Simulation summary

[DFT-r2SCAN] P_Al at the (112)[1-10] symmetric tilt grain boundary in θ-CuAl2, substituting on the most open Al site, one solute atom per 0.83 nm² (remark: not checked against measurements): solute binding energy relative to a substitutional site in bulk CuAl2, negative if bound = -0.20 eV